rubidium beryllium indium bromide RbBeInBr4 in P2_1/m by r²SCAN+rVV10 => CBM effective mass 1.50 m_e
praseodymium ytterbium selenide PrYbSe3 in Cmcm by r²SCAN+rVV10 => elastic constant C11 128 GPa, elastic constant C12 39.7 GPa, elastic constant C13 39.3 GPa, elastic constant C22 81.4 GPa, elastic constant C23 59.6 GPa, elastic constant C33 108 GPa
Cs2RbUCl6 in Pmmn by r²SCAN+U shifted to the HSE06 gap => index of refraction for a-polarized light (589 nm) 1.65, refractive index n along [010] at λ = 589 nm 1.64, n (E ∥ c, λ = 589 nm) 1.64
RaZr(AsO4)2 in C2/m by r2SCAN => CBM effective mass 1.20 m_e
niobium nickel germanide NbNi9Ge2 in P4/mmm by r2SCAN => ratio of absorption cross-section to particle volume for a small sphere suspended in water at wavelengths of 400 to 700 nm 12 μm²/μm³, ratio of absorption cross-section to particle volume for a small sphere suspended in water at wavelengths of 700 to 1350 nm 2.6 μm²/μm³
potassium strontium lanthanum bromide KSrLaBr6 in P-31c by HSE06 => calculated minimum direct band gap 5.67 eV, calculated Eg^SOC 5.48 eV, calculated Eg^dir (with SOC) 5.61 eV
Ca3HfZr2As6 in C2/m by r2SCAN => ratio of absorption cross-section to particle volume for a small sphere suspended in water at wavelengths of 400 to 700 nm 16 μm²/μm³, ratio of absorption cross-section to particle volume for a small sphere suspended in water at wavelengths of 700 to 1350 nm 4.0 μm²/μm³
calcium yttrium protactinium oxide Ca2YPaO6 in R3 by r2SCAN => V/N 14.9 Å3/atom
FeScIn2O6 in R3 by r²SCAN+U => density-of-states mass of conduction electrons 4.9 m_e, electron effective density of states (Nc) at 300 K 2.7e+20 cm⁻³, energy separation to the next conduction band of the same spin 0.01 eV, mh* 5.9 m_e, hole DOS mass mdh 7.5 m_e, effective density of states in the valence band at 300 K 5.1e+20 cm⁻³
scandium vanadium tin carbide Sc4V2Sn3C3 in C2/c by r2SCAN => μ_0M_s 0.061 T, Fermi-level spin polarization 12 %
potassium indium titanium chloride K2InTiCl6 in P-1 by r²SCAN+U+rVV10 => CBM effective mass 4.00 m_e
barium magnesium uranium sulfide Ba2MgUS6 in P2_1/c by r²SCAN shifted to the HSE06 gap + spin-orbit coupling => calculated absorption edge offset above Eg 0.10 eV, threshold energy for direct absorption of 10 per micrometer 2.63 eV, α_direct at λ = 589 nm 4.5 per μm, theoretical maximum power conversion efficiency of a 0.5 μm thick solar cell from direct absorption 21.6 %
yttrium ruthenium phosphide YRu4P3 in P4/mmm by r2SCAN => (ρλ)_max (worst transport axis) 13.8 ×10⁻¹⁶ Ω m²
lanthanum indium tin nitride La4InSnN in Cmcm by r2SCAN => elastic constant C11 109 GPa, elastic constant C12 38.2 GPa, elastic constant C13 29.4 GPa, elastic constant C22 73.0 GPa, elastic constant C23 37.3 GPa, elastic constant C33 109 GPa
strontium hafnium tungsten oxide SrHfWO6 in P-31c by r2SCAN => shear modulus G 45.4 GPa, Young modulus 118 GPa, Poisson ratio (ν) 0.30, D_calc 6.93 g/cm^3, bulk modulus under hydrostatic loading 85.7 GPa, universal anisotropic index 1.4
zirconium titanium sulfide ZrTiS4 in P-3m1 by r²SCAN+rVV10 => basal-plane hole effective mass 2.6 m_e, c-axis hole mass mh,c 0.28 m_e
Nb-Ni-Ga compound NbNi6Ga in P-6m2 by r2SCAN => principal component of the electric field gradient at the niobium site -2.82 ×10²¹ V/m², (Vxx − Vyy)/Vzz at the Nb site 0.00, magnitude of the Nb quadrupole coupling constant 21.8 MHz, highest pure quadrupole resonance frequency of niobium 3.63 MHz, principal component of the electric field gradient at the gallium site -0.59 ×10²¹ V/m², (Vxx − Vyy)/Vzz at the Ga site 0.00
Sc-Mn-Zn compound Sc6MnZn5 in Immm by r2SCAN => mean atoms-in-molecules (AIM) charge on Sc 1.42 e, mean atoms-in-molecules (AIM) charge on Mn -1.19 e, mean atoms-in-molecules (AIM) charge on Zn -1.46 e
cobalt iridium germanide CoIrGe4 in P4/mmm by r2SCAN => (ρλ)_max (worst transport axis) 15.7 ×10⁻¹⁶ Ω m²
potassium zinc oxide K4ZnO3 in P-1 by r2SCAN => shortest Zn–O bond length 1.89 Å, shortest K–O bond length 2.57 Å
Y-Pd-Sn compound Y3PdSn2 in Pnma by r2SCAN => enthalpy of formation -0.92 eV/atom
Y5Sc4 in I4/mmm by r2SCAN => interband contribution to ε2 at 0.5 eV 55, interband contribution to ε2 at 0.75 eV 37, interband contribution to ε2 at 1 eV 30, interband contribution to ε2 at 1.25 eV 25, interband contribution to ε2 at 1.5 eV 22, interband contribution to ε2 at 2 eV 15
CaBi2Cu2O4Te2 in I4/mmm by r²SCAN+rVV10 => number of electrons in occupied 2p states per O atom 5.0, occupied O 2p band center relative to the Fermi level -2.12 eV, number of electrons in occupied 5s states per Te atom 1.9, occupied Te 5s band center relative to the Fermi level -11.33 eV, number of electrons in occupied 5p states per Te atom 4.5, occupied Te 5p band center relative to the Fermi level -2.89 eV
Sr-Pd-In compound SrPd4In6 in P-6m2 by r2SCAN => mean atoms-in-molecules (AIM) basin volume for Sr 20.1 Å^3, mean atoms-in-molecules (AIM) basin volume for Pd 21.8 Å^3, mean atoms-in-molecules (AIM) basin volume for In 20.9 Å^3